Zn$_2$TiON$_2$ (space group Cmc2$_1$, #36) was studied in DFT-r2SCAN (remark: without LO-TO splitting), where its highest zone-center phonon equals 801 cm-1.
hexagonal tricobalt nitride was studied in DFT-r2SCAN (remark: without LO-TO splitting), where its highest zone-center phonon equals 601 cm-1.
Within r2SCAN+rVV10, Ba$_2$OTe (space group Cmcm, #63) (remark: without LO-TO splitting) is found to have a highest zone-center phonon of 349 cm-1.
Within DFT-r2SCAN, LaZn$_3$As$_3$ (space group P6$_3$/mmc, #194) (remark: has imaginary modes; without LO-TO splitting) is found to have a highest zone-center phonon of 248 cm-1.
ordered ZnSe$_{0.5}$S$_{0.5}$ (space group P$\bar{4}$m2, #115) was studied in DFT-r2SCAN (remark: without LO-TO splitting), where its highest zone-center phonon equals 286 cm-1.
Within r2SCAN+rVV10, Cs$_7$Cd$_3$Br$_{13}$ (space group I4/mcm, #140) (remark: without LO-TO splitting) is found to have a highest zone-center phonon of 210 cm-1.
Within DFT-r2SCAN, K$_3$NaP$_2$O$_6$F$_2$ (space group P$\bar{3}$m1, #164) (remark: without LO-TO splitting) is found to have a highest zone-center phonon of 1163 cm-1.
Within DFT-r2SCAN, Ta$_4$Fe$_2$N (space group Fd$\bar{3}$m, #227) (remark: without LO-TO splitting) is found to have a highest zone-center phonon of 585 cm-1.
Within r2SCAN+rVV10, potassium hexabromoselenate (K$_2$SeBr$_6$) (space group Fm$\bar{3}$m, #225) (remark: has imaginary modes; without LO-TO splitting) is found to have a highest zone-center phonon of 224 cm-1.
Within r2SCAN+rVV10, Bi4MnSe7 (space group Cm) (remark: has imaginary modes; without LO-TO splitting) is found to have a highest zone-center phonon of 216 cm-1.
CaGe(SO$_4$)$_3$ (space group R3c, #161) was studied in DFT-r2SCAN (remark: without LO-TO splitting), where its highest zone-center phonon equals 1378 cm-1.
Ag$_2$CuZnF$_6$ (space group P2$_1$/c, #14) was studied in DFT-r2SCAN (remark: without LO-TO splitting), where its highest zone-center phonon equals 513 cm-1.
La$_7$Pd$_3$ (space group P6$_3$mc, #186) was studied in DFT-r2SCAN (remark: without LO-TO splitting), where its highest zone-center phonon equals 125 cm-1.
half-Heusler HfIrSb (space group F-43m) was studied in DFT-r2SCAN (remark: without LO-TO splitting), where its highest zone-center phonon equals 175 cm-1.
Within r2SCAN+rVV10, ordered Zr$_{0.5}$Ti$_{0.5}$S$_2$ (space group P2/m, #10) (remark: without LO-TO splitting) is found to have a highest zone-center phonon of 352 cm-1.
Within DFT-r2SCAN, alpha-quartz beryllium fluoride (remark: without LO-TO splitting) is found to have a highest zone-center phonon of 878 cm-1.
FeAlO$_3$ (space group Pna2$_1$, #33) was studied in r2SCAN+U (remark: without LO-TO splitting), where its highest zone-center phonon equals 821 cm-1.
Within PBEsol+U, Ca$_4$IrO$_6$ (space group R$\bar{3}$c, #167) (remark: without LO-TO splitting) is found to have a highest zone-center phonon of 639 cm-1.
C36 ScFe$_2$ (space group P6$_3$/mmc, #194) was studied in DFT-r2SCAN (remark: without LO-TO splitting), where its highest zone-center phonon equals 309 cm-1.
Rb₂ThF₆ (space group No. 189) was studied in DFT-r2SCAN (remark: without LO-TO splitting), where its highest zone-center phonon equals 442 cm-1.
Within r2SCAN+rVV10, KAg2SbS4 (space group I-42m) (remark: has imaginary modes; without LO-TO splitting) is found to have a highest zone-center phonon of 379 cm-1.
Within r2SCAN+rVV10, Ge$_4$SiS$_6$ (space group Cc, #9) (remark: without LO-TO splitting) is found to have a highest zone-center phonon of 555 cm-1.
Within DFT-r2SCAN, Al$_5$As$_2$PSe$_3$ (space group Pmm2, #25) (remark: without LO-TO splitting) is found to have a highest zone-center phonon of 445 cm-1.
ordered CdTe$_{0.75}$S$_{0.25}$ (space group Pmm2, #25) was studied in r2SCAN+rVV10 (remark: without LO-TO splitting), where its highest zone-center phonon equals 259 cm-1.
Within DFT-r2SCAN, As$_2$Te$_2$O$_9$ (space group Cc, #9) (remark: without LO-TO splitting) is found to have a highest zone-center phonon of 899 cm-1.
Within DFT-r2SCAN, ordered Hf$_{0.25}$Ti$_{0.75}$C (space group Pm$\bar{3}$m, #221) (remark: without LO-TO splitting) is found to have a highest zone-center phonon of 673 cm-1.
SiTe3 (space group Pnma) was studied in r2SCAN+rVV10 (remark: has imaginary modes; without LO-TO splitting), where its highest zone-center phonon equals 373 cm-1.
SrAg$_2$Sn$_2$ (space group I4/mmm, #139) was studied in DFT-r2SCAN (remark: without LO-TO splitting), where its highest zone-center phonon equals 167 cm-1.
BaSiB$_2$Se$_6$ (space group P1, #1) was studied in DFT-r2SCAN (remark: without LO-TO splitting), where its highest zone-center phonon equals 625 cm-1.
Within DFT-r2SCAN, Ca$_2$O(SO$_4$) (space group C2/m, #12) (remark: has imaginary modes; without LO-TO splitting) is found to have a highest zone-center phonon of 1173 cm-1.
cubic CsMgPO$_4$·6H$_2$O was studied in DFT-r2SCAN (remark: has imaginary modes; without LO-TO splitting), where its highest zone-center phonon equals 3328 cm-1.
CaY2Te4 (space group P2/m) was studied in r2SCAN+rVV10 (remark: without LO-TO splitting), where its highest zone-center phonon equals 205 cm-1.